Simulation summary

1. AlInGaAs3 (space group Cc, no. 9): DFT (r2SCAN) harmonic average of the effective mass of holes over crystal directions 0.156 m_e
2. orthorhombic IrSi, (001) surface, 9.4 Å slab: PET-OMat-S (machine-learned potential) surface energy γ 1.94 J/m²
3. PtCu3 (space group Pm-3m, no. 221), (111) surface, 4.3 Å slab: DFT-PBE surface energy γ 1.45 J/m²
4. Ag10P2S8I3Cl (space group Cm, no. 8): WC electron band mass 0.19 m_e
5. Bi2SSe2 (space group R-3m, no. 166), two-dimensional crystal, layer count 2: r2SCAN+rVV10 EA 5.08 eV
6. AgCuCl2 (space group P3m1, no. 156), (11-20) surface, 5.9 Å slab: DFT-PBEsol computed smallest direct gap 1.540 eV
7. Ga2PSb (space group R3m, no. 160): DFT-PBE density of states N(E) averaged over approximately EF ± 0.4 eV 0.061 states/eV per atom
8. chalcopyrite AgGaS2, neutral Ag vacancy defect, 32-site supercell: DFT-PBE computed largest spacing between adjacent energy levels near the Fermi level 1.159 eV, computed ε(lowest unoccupied) − ε(highest occupied) 0.000 eV; vs experiment: undoped AgGaS2 (chalcopyrite, I-42d): band gap = 2.55 eV
9. KTlCl2 (space group P-3m1, no. 164), (10-10) surface, 3.7 Å slab: DFT-PBEsol EA 2.43 eV
10. monoclinic Cr3Te4, (110) surface, 7.5 Å slab: DFT-PBEsol surface energy γ 0.64 J/m²
11. KNO3 phase IV (space group Pnma, no. 62), (010) surface, 5.3 Å slab: hybrid DFT (HSE06) EA 1.91 eV
12. Sr3P4 (space group Fdd2, no. 43), (010) surface, 4.3 Å slab: hybrid DFT (HSE06) computed energy gap 2.00 eV
13. GeSe2 (space group Ibam, no. 72): optB88-vdW V/N 29.4 Å3/atom
14. HfTe2 (space group P-3m1): revPBE (remark: doubtful: it includes the strain energy of another functional's geometry) heat of formation -0.80 eV/atom
15. hcp Co (space group P63/mmc), Au substituting for Co, 4.17% Au: DFT-PBEsol lattice parameter a 2.476 Å, cell length c 4.001 Å, mean dopant–neighbour distance over the 12 closest atoms 2.532 Å, ΔV/V (per-atom volumes) 2.813 %
16. Fe2VN3 (space group P3m1, no. 156), Mn-on-vanadium substitution, 1/4 substitution: MACE-MPA-0 (machine-learned potential) energy of substitution 1.15 eV
17. wurtzite AlSb, (10-10) surface, 3.8 Å slab: HSE06@PBE computed smallest direct gap 2.689 eV; vs experiment: bulk AlSb (zincblende, F-43m): smallest direct gap = 2.3 eV (0 K, at zone centre)
18. In2NP (space group P3m1, no. 156), (11-20) surface, 7.8 Å slab: DFT-PBE nearest-neighbor distance averaged over all atoms 2.231 Å, vertical distance between the film's topmost and bottommost nuclei 6.953 Å, minimum distance between any two atoms 2.086 Å
19. HfVO4 (space group P2_1/c, no. 14), (001) surface, 5.1 Å slab: DFT (r2SCAN) ionisation energy 5.04 eV
20. GaSb (space group I-4m2, no. 119), (100) surface, 13.6 Å slab: DFT-PBEsol density of states N(E) averaged over approximately EF ± 0.2 eV 0.447 states/eV per atom
21. Zn5SSe2Te2 (space group R3m, no. 160), (11-20) surface, 4.1 Å slab: DFT (LDA) EA 3.35 eV
22. BaAu5 (space group P6/mmm, no. 191): DFT (r2SCAN) density of states N(E) averaged over approximately EF ± 0.4 eV 0.368 states/eV per atom
23. wolframite-type MnWO4: SCAN magnetic moment 0.83 μ_B/atom
24. Fe2HfO4 (space group Fd-3m, no. 227): DFT-PBE magnetic moment 1.14 μ_B/atom
25. CuAuTe (space group Cmcm, no. 63), (010) surface, 17.7 Å slab: DFT-PBEsol surface energy γ 0.28 J/m²
26. SnGeO4 (space group Pmn2_1, no. 31), (100) surface, 7.7 Å slab: DFT-PBEsol surface energy γ 1.89 J/m²
27. tetragonal PdS, Se-on-S substitution, 1/16 substitution: BLYP (remark: doubtful: it includes the strain energy of another functional's geometry) energy of substitution 0.33 eV
28. Hf3N2 (space group R3m, no. 160): DFT-PBE computed energy gap 0.00 eV
29. Ca3BN3 (space group P4/mmm, no. 123), Si-on-N substitution (next to 1 B), 1/12 substitution: PBE0 computed largest spacing between adjacent energy levels near the Fermi level 2.188 eV, computed ε(lowest unoccupied) − ε(highest occupied) 0.000 eV
30. Hf3GeO8 (space group P-43m, no. 215), Y-on-Hf substitution, 1/6 substitution: PBE0 computed ε(lowest unoccupied) − ε(highest occupied) 0.000 eV
31. galena (PbS), (110) surface, 4.2 Å slab: DFT (LDA) ionisation energy 5.02 eV; vs experiment: PbS (Fm-3m): ionisation energy = 5 eV (photoemission threshold)
32. NiGe, (001) surface slab, approx. thickness 12 Å, Al instead of the outermost Ge: DFT-PBEsol density of states N(E) averaged over approximately EF ± 0.2 eV 0.324 states/eV per atom